## CH2N(CH2)NH2(a) → CH2NCH2(a) + NH2(a) on the copper (111) surface
r²SCAN+rVV10//rev-vdW-DF2 results
remark: not checked against measurements
reaction energy (each species adsorbed separately): -1.02 eV

## 6-fold site of α-AlF3(01-12), ligand transfer F* + Hacac → acac* + HF, which hands acac to a top Al atom (originally bonded to 6 F), A = 1.92 nm² per surface cell
r²SCAN+rVV10 results
remark: not checked against measurements; the product has a lower form
reaction energy (from the separated reactants to the separated products): -0.71 eV
desorption energy of the gaseous product: 1.67 eV

## the reaction SiCH3* + H* → CH4* + Si* on Ir(111)
r²SCAN+rVV10//rev-vdW-DF2 results
remark: not checked against measurements
reaction energy (each species adsorbed separately): 1.09 eV

## surface step CH3C(CH)C(CH2)CH3* + O* → CH3C(C)C(CH2)CH3* + OH* on the (10-15) face of ruthenium
rev-vdW-DF2 results
remark: not checked against measurements
reaction energy (each species adsorbed separately): -0.39 eV

## the reaction Co(tmeda)Cl2* → Co(CH3N(CH3)CH2CHN(CH3)CH3)Cl2* + H* on Si-terminated CoSi2(111), tmeda: tetramethylethylenediamine
r²SCAN+rVV10//rev-vdW-DF2 results
remark: this method puts whole depositions too far uphill; a bond is so stretched that an adsorbate may be little more than its pieces
reaction energy (each species adsorbed separately): -0.29 eV

## reaction Mo(PhMe)* → Mo* + PhMe* on Mo(110)
r²SCAN+rVV10//rev-vdW-DF2 results
remark: this method puts whole depositions too far uphill
reaction energy (each species adsorbed separately): 0.00 eV

## amorphous WO3 with 4.1 OH per nm² (a model of tungsten's native oxide), reaction O-H* + Ru(tmm)(CO)3 → O-Ru(CO)3(tmm·H)* (Ru(tmm)(CO)3 = tricarbonyl(trimethylenemethane)ruthenium) at a full inhibitor layer of (dimethylamino)trimethylsilane (bound by SiMe3(NMe2) + H* → SiC3H9* + C2H7N; 2.7 per nm²), 1.46 nm² cell
rev-vdW-DF2//r²SCAN+rVV10 results
remark: not checked against measurements; one patch of a glass that a learned potential made
reaction energy (from the separated reactants to the adsorbed products): 2.48 eV

## NH2/OH/NH-terminated amorphous Si2N2O (1.7, 3.4 and 3.4 groups/nm², respectively), reaction O-H* + Hf(NMe2)4 → O-Hf(NMe2)3* + HNMe2 (with further changes of bonds; Hf(NMe2)4 = tetrakis(dimethylamido)hafnium), slab cell with a surface area of 1.18 nm²
r²SCAN+rVV10 results
remark: not checked against measurements; its edge-sharing tetrahedra may be unusually reactive; one patch of a glass that a learned potential made; the slab has a lower form
reaction energy (from the separated reactants to the separated products, with the surface annealed): -1.93 eV

## amorphous HfO2 film surface with an areal OH density of 6.7/nm², reaction GeH4 → GeH3* + H* (with the H going to the surface's O), slab cell with a surface area of 1.19 nm²
ωB97M-V//r²SCAN+rVV10 results
remark: not checked against measurements; one patch of a glass that a learned potential made; other bonds change too
reaction energy (from the separated reactants to the adsorbed products): 0.42 eV

## Si0.5Ge0.5(100) (2×1) reconstruction with one Cl on each atom of the dimers, etch step (*Si)SiCl3 + HCl(g) → *SiH + SiCl4(g) (HCl breaking the last Si-Si back bond; once the site has reacted with 2 Cl2), A = 1.22 nm² per surface cell
HSE06-D3(BJ)//r²SCAN+rVV10 with a ωB97M-V cluster correction results
remark: not checked against measurements; includes the strain of a crowded layer; one random arrangement of the alloy; other bonds change too
reaction energy (from the separated reactants to the separated products): -2.66 eV
reaction energy (from the separated reactants to the adsorbed products, before desorption): -3.02 eV
desorption energy of the gaseous product: 0.36 eV

## hydrogenated amorphous silicon-carbon alloy (a-SiC:H) with 42 at.% H (model composition Si40C44H60), reaction Si-CH3 + H2O → Si-OH + CH4 of one molecule with one Si-CH3 bond, for a single Si–C bond of 1.88 Å chosen as representative, the attacked Si having 1 H and 3 C nearest neighbours and the leaving C having 3 H and 1 Si, at 109°, 111° and 115° to the bond
r²SCAN+rVV10 results
remark: this method missed its lab check on reaction energies; the glass is a bond-switching model
reaction energy (from the free gas and the empty glass, with the by-product removed to the gas, negative if favourable): -1.31 eV

## the reaction C2H5* → C2H4* + H* on Al/Rh-terminated RhAl(110)
optB88-vdW//rev-vdW-DF2 results
remark: not checked against measurements
reaction energy (each species adsorbed separately): -0.40 eV

## (CH3)2NNH2(a) → N(CH3)2(a) + NH2(a) on the rhodium (111) surface
optB88-vdW//rev-vdW-DF2 results
remark: not checked against measurements
reaction energy (each species adsorbed separately): -1.04 eV

## TiF2* dissociation to TiF* and F* on C54-phase TiSi2(131) with mixed Si/Ti termination (indexed with a < b < c)
r²SCAN+rVV10//rev-vdW-DF2 results
remark: this method puts whole depositions too far uphill
reaction energy (each species adsorbed separately): 0.97 eV

## CH3CHCH(a) → CH2CHCH(a) + H(a) on the Si-terminated (111) face of NiSi2
optB88-vdW//rev-vdW-DF2 results
remark: not checked against measurements
reaction energy (each species adsorbed separately): 0.08 eV

## otherwise clean Si (001)-2×1 surface with +1.5% in-plane lattice strain, reaction SiH3* → SiH2* + H* (decomposition of an adsorbed fragment; the group's H moves to a surface Si atom that is three or more bonds from its site, and its Si atom bonds to a surface Si atom that is two bonds from its site) at the two atoms of one dimer (Si-SiH3 and Si-H), lateral cell area of 2.44 nm²
rev-vdW-DF2//r²SCAN+rVV10 results
remark: not checked against measurements; a bare dimer is flat rather than buckled in some state; on this stretched face a flat dimer may be lower
reaction energy: -0.37 eV
reaction energy (to the product, at the best site found): -0.73 eV